Mg4K2SiAs2 (I4/mmm) by r2SCAN => mass density 2.63 g cm⁻³, energy above the lowest-energy combination of other phases 0 meV/atom, cohesive energy 2.74 eV per atom
ZrScN2 (P-3m1) by r2SCAN => mass density 5.81 g cm⁻³, energy above the lowest-energy combination of other phases 38 meV/atom, cohesive energy 6.89 eV per atom, total DOS at the Fermi energy 0.19 per eV per atom
CrFeMn3S5 (P3m1) by r2SCAN => mass density 4.38 g cm⁻³, energy above the lowest-energy combination of other phases 106 meV/atom, cohesive energy 4.16 eV per atom, total DOS at the Fermi energy 0.17 per eV per atom
VNb3N4 (P-6m2) by r2SCAN => mass density 7.77 g cm⁻³, energy above the lowest-energy combination of other phases 55 meV/atom, cohesive energy 6.68 eV per atom, total DOS at the Fermi energy 0.09 per eV per atom
K2YScO4 (R-3m) by r2SCAN => mass density 3.86 g cm⁻³, energy above the lowest-energy combination of other phases 33 meV/atom, cohesive energy 5.63 eV per atom
Be2RuSi (Fm-3m) by r2SCAN => mass density 5.92 g cm⁻³, energy above the lowest-energy combination of other phases 497 meV/atom, cohesive energy 4.66 eV per atom, total DOS at the Fermi energy 0.50 per eV per atom
AlGa9Zn2SiAs2Te11Se2 (P1) by r2SCAN+rVV10 => mass density 5.27 g cm⁻³, energy above the lowest-energy combination of other phases 52 meV/atom, cohesive energy 3.22 eV per atom
Sn4O7 (P2/m) by r2SCAN => mass density 6.59 g cm⁻³, energy above the lowest-energy combination of other phases 28 meV/atom, cohesive energy 4.75 eV per atom
Zr6ON4H2 (R-3m) by r2SCAN => mass density 6.99 g cm⁻³, energy above the lowest-energy combination of other phases 66 meV/atom, cohesive energy 6.41 eV per atom, total DOS at the Fermi energy 0.31 per eV per atom
AgLaPb4Se6 (I41/amd) by r2SCAN+rVV10 => mass density 7.63 g cm⁻³, cohesive energy 3.92 eV per atom
SnTi5Hf5CoYCa3O28 (P1) by r2SCAN+rVV10 => mass density 6.47 g cm⁻³, energy above the lowest-energy combination of other phases 24 meV/atom, cohesive energy 6.97 eV per atom
SnPdTi (P63mc) by r2SCAN => mass density 7.76 g cm⁻³, energy above the lowest-energy combination of other phases 20 meV/atom, cohesive energy 4.63 eV per atom
ZnHgSiSe4 (I-4) by r2SCAN+rVV10 => mass density 5.93 g cm⁻³, cohesive energy 3.10 eV per atom
K2CuV2O7 (P-421m) by r2SCAN+U => mass density 2.96 g cm⁻³, energy above the lowest-energy combination of other phases 4 meV/atom
Hg5Ba3 (P63/mcm) by r2SCAN => mass density 8.26 g cm⁻³, energy above the lowest-energy combination of other phases 151 meV/atom, cohesive energy 1.49 eV per atom, total DOS at the Fermi energy 0.81 per eV per atom
Hg5Ba (P6/mmm) by PBEsol => mass density 11.86 g cm⁻³, energy above the lowest-energy combination of other phases 15 meV/atom, total DOS at the Fermi energy 0.41 per eV per atom